Simulation summary

| formula | symmetry | system | theory | distance from the Ca atom to its nearest neighbour, As (charge 0) [Å] | displacement of the Ca atom from the lattice site (charge 0) [Å] | distance from the Ca atom to its nearest neighbour, As (charge -1) [Å] | displacement of the Ca atom from the lattice site (charge -1) [Å] |
|---|---|---|---|---|---|---|---|
| InAl3As4 | P-43m | calcium dopant on an aluminum site, ordered alloy | DD-RSH-CAM | 2.77 | 0.34 | 2.76 | 0.04 |